formula	functional	result
Al-on-Ge defect in atomic layer 3 (site 3, next to 3 Ge and 1 Si atoms) of the Si$_{0.5}$Ge$_{0.5}$/amorphous Ti$_{0.33}$(Si,Ge)0.67 junction, sample 4	PET-MAD (a learned potential, unrelaxed)	energy of segregation from the bulk -0.496 eV
interstitial Se in the amorphous film of an a-Ti$_{0.50}$Si$_{0.50}$/Si contact (site 1, 1 Ti and 6 Si neighbors, wide sample 7)	PET-MAD (a learned potential, unrelaxed)	energy of segregation from the bulk 2.24 eV
carbon interstitial at site 1 (2 Ti and 2 Si neighbours) in an amorphous Ti$_{0.33}$Si$_{0.67}$ contact layer on silicon (sample 1)	PET-MAD (a learned potential, unrelaxed)	energy of segregation from the bulk 0.0556 eV
silicon contacted by amorphous Ti$_{0.50}$Si$_{0.50}$ (sample 1) with Ga in place of Si at site 2 of plane 5 (4 neighboring Si atoms)	HSE06 with spin–orbit coupling	energy of segregation from the bulk -0.807 eV; change in n-type Schottky barrier height 0.856 eV
Al for Si in plane 2 (site 1, with 4 Si as neighbours) at a contact of amorphous Mo0.33Si0.67 on Si, sample 1	r2SCAN (VASP, relaxed, force limit: 0.01)	energy of segregation from the bulk -0.731 eV; change in n-type Schottky barrier height 0.261 eV; dopant-induced volume change ΔV 1.98 Å³
As for Si in plane 1 (site 3, with 4 Ti and 2 Si as neighbours) at a contact of amorphous Ti0.50Si0.50 on Si, sample 14	r2SCAN (VASP, relaxed)	energy of segregation from the bulk -0.831 eV; change in n-type Schottky barrier height -0.0147 eV; dopant-induced volume change ΔV 2.43 Å³
B_i in the a-Ti$_{0.50}$(Si,Ge)0.50 layer of a contact to Si$_{0.5}$Ge$_{0.5}$ (site 3, coordination 1 Ti + 2 Ge + 1 Si, sample 4)	PET-MAD (a learned potential, unrelaxed)	energy of segregation from the bulk 0.525 eV
B for Si in plane 1 (site 1, with 1 Co and 3 Si as neighbours) at a contact of amorphous Co0.50Si0.50 on Si, sample 2	PET-MAD (a learned potential, unrelaxed)	energy of segregation from the bulk 0.301 eV
Ga substituting for Ge in an amorphous Ti$_{0.50}$(Si,Ge)0.50 contact film on Si$_{0.5}$Ge$_{0.5}$ (sample 3, site 13, 8 Ti and 1 Si neighbors)	HSE06 with spin–orbit coupling	energy of segregation from the bulk -0.306 eV; change in n-type Schottky barrier height -0.0129 eV
Sn_Si in the film at the a-Ti$_{0.33}$(Si,Ge)0.67/Si$_{0.5}$Ge$_{0.5}$ interface (sample 3, site 10, neighbors: 5 Ti, 2 Ge, 2 Si)	r2SCAN (VASP, relaxed, spin orbit: False)	energy of segregation from the bulk 0.323 eV; change in n-type Schottky barrier height -0.0395 eV; dopant-induced volume change ΔV 3.43 Å³
silicon contacted by amorphous Ti$_{0.50}$Si$_{0.50}$ (sample 14) with Al in place of Si at site 4 of plane 5 (4 neighboring Si atoms)	PET-MAD (a learned potential, unrelaxed)	energy of segregation from the bulk -0.217 eV
S_i in the a-Ti$_{0.62}$(Si,Ge)0.38 layer of a contact to Si$_{0.5}$Ge$_{0.5}$ (site 3, coordination 2 Ti + 3 Ge + 1 Si, sample 1)	PET-MAD (a learned potential, unrelaxed)	energy of segregation from the bulk -0.612 eV
In for Si in plane 5 (site 4, with 4 Si as neighbours) at a contact of amorphous Ti0.33Si0.67 on Si, sample 4	r2SCAN (VASP, relaxed)	energy of segregation from the bulk -0.183 eV; change in n-type Schottky barrier height 0.772 eV; dopant-induced volume change ΔV 6.76 Å³
Sn substituting for Si on the film side of the interface between Si and amorphous Ni$_{0.50}$Si$_{0.50}$ (sample 2, site 7, coordinated by 6 Ni and 2 Si)	PET-MAD (a learned potential, unrelaxed)	energy of segregation from the bulk 1.41 eV
substitutional Se on the Ge site coordinated by 4 Ti and 2 Ge (site 1) in an amorphous Ti$_{0.50}$(Si,Ge)0.50 contact layer on Si$_{0.5}$Ge$_{0.5}$ (sample 24)	PET-MAD (a learned potential, unrelaxed)	energy of segregation from the bulk -2.52 eV
P replacing Si at site 3, coordinated by 5 Ti and 2 Ge, in the amorphous layer of an a-Ti$_{0.62}$(Si,Ge)0.38/Si$_{0.5}$Ge$_{0.5}$ contact (sample 1)	r2SCAN (VASP, relaxed)	energy of segregation from the bulk -1.32 eV; change in n-type Schottky barrier height -0.0697 eV; dopant-induced volume change ΔV 1.66 Å³